First-principles data

Compound & Space group & Case & observed & Functional & Remark & Result \\
\hline
CrMoNi$_2$Ti$_4$ & P4/mmm, tetragonal & - & - & PBEsol & - & bulk modulus 177 GPa \\
AlCd$_3$Ni$_4$ & I4/mmm, tetragonal & - & - & r²SCAN & - & density of states within about 0.2 eV of the Fermi level 0.573 states/eV per atom \\
Ruddlesden–Popper Ba$_3$Hf$_2$S$_7$ & I4/mmm, tetragonal & - & - & PET-OMat-S (machine-learned potential) & - & elastic constant C44 25.62 GPa; Poisson's ratio (Hill average) 0.275; longitudinal speed of sound in a polycrystal 4.541 km/s; transverse speed of sound in a polycrystal 2.530 km/s; elastic Debye temperature 280.4 K \\
O$_2$Si & P6$_3$22, hexagonal & - & O2Si (amorphous): electron mass = 0.5 m_e (film, tunnelling effective mass, thermally grown thin oxide, Fowler-Nordheim tunnelling) & BLYP & - & mean electron mass 3.97 electron masses \\
Mg2PbSnTe4 & P2/m & - & - & M06-SX & - & theoretical smallest direct gap 0.483 eV \\
AlAuB$_4$ & P6/mmm, hexagonal & lattice fixed to that of MgAuB$_4$ & - & WC & - & density of states within about 0.2 eV of the Fermi level 0.148 states/eV per atom \\
MgPbSe$_3$Zn & P3m1, trigonal & - & - & PET-OMat-S (machine-learned potential) & - & lowest optical phonon at the zone centre (negative if imaginary) 12.70 cm⁻¹ \\
AlSeCl7 & P1 & - & - & RS-DDH & - & theoretical band gap 5.2 eV \\
Al$_6$CoGe$_2$ & P$\bar{6}$2m, hexagonal & ordered, space group P$\bar{6}$2m, 50% unlike pairs & - & r²SCAN & - & lattice constant a 6.612 Å; lattice constant c 3.731 Å; density 4.304 g/cm³; mean distance to the nearest neighbour 2.464 Å \\
Au2TiF6 & P-31m & - & - & PBEsol & doubtful & hole mass (harmonic mean over directions) 2.692 m_e \\
HfS$_6$Ti$_2$ & C2/m, monoclinic & lattice fixed to that of HfZr$_2$S$_6$ & - & GLLB-SC & - & hole mass (harmonic mean over directions) 0.902 m_e \\
CNNb$_2$ & P$\bar{3}$m1, trigonal & +1.5% biaxial strain parallel to (10$\bar{1}$0) & - & r²SCAN & - & density of states within about 0.4 eV of the Fermi level 0.386 states/eV per atom; energy relative to the unstrained cell 9.487 meV/atom; mean in-plane stress, positive in tension 9.293 GPa \\